{"formula": "surface reaction MoO₂(NH)Cl(ads) → MoO₂(NH)(ads) + Cl(ads) on the Mo/N-terminated (001) plane of β-Mo₂N", "xc": "harmonic transition-state theory on r2SCAN+rVV10//rev-vdW-DF2", "remark": "the same calculation in rev-vdW-DF2 missed its lab check on barriers; the program warned about an electronic state", "log10(kf/s⁻¹) at 200 °C": 10.8, "log10(kf/s⁻¹) at 300 °C": 11.2, "log10(kf/s⁻¹) at 400 °C": 11.4, "base-10 logarithm of the per-site reverse rate constant in s⁻¹ at 300 °C and unit coverages": 11.9}
{"formula": "otherwise H-terminated Si₀.₂₅Ge₀.₇₅(001)-(2×1)", "case": "reaction SiH2Cl2(g) → SiH2Cl* + Cl* (dissociative adsorption) at the two atoms of one dimer (bare Si and bare Si), 2.51 nm² cell", "xc": "HSE06-D3(BJ)//r2SCAN+rVV10", "remark": "not checked against measurements; one random arrangement of the alloy", "adsorption energy before reaction, E(adsorbed) − E(separated) [eV]": -0.60, "reaction energy relative to the separated reactants [eV]": -2.53}